The N-Be pair (N_C–Be_C) in C (space group Fd-3m) (charge 0, spin 1/2, about Cs symmetry, nucleus: C with 4 C at 1.53 to 1.55 Å, 2.41 Å from the atom with the most spin) was studied in DD-PBE0 on HSE06 geometries, where its isotropic HFCC for ¹³C equals 16.8 MHz, its b(¹³C) (where A∥ = a + 2b) equals 4.72 MHz and its Voronoi spin population of the atom equals 0.033 electrons.

The P-B pair (P_Si–B_C) in 4H-CSi (space group P6_3mc) (4H polytype, charge +1, spin 1/2, on the quasi-cubic site of C and the quasi-cubic site of Si, about C1 symmetry, nucleus: C with 4 Si at 1.89 to 1.91 Å, 3.07 Å from the atom with the most spin, mean of 2 alike) was studied in HSE06, where its isotropic HFCC for ¹³C equals 15.2 MHz, its b(¹³C) (where A∥ = a + 2b) equals 11.5 MHz, its Voronoi spin population of the atom equals 0.104 electrons, its atomic s spin population ρs (PAW sphere) equals 0.004 electrons and its p-projected spin magnetization within the atom's PAW sphere equals 0.063 electrons.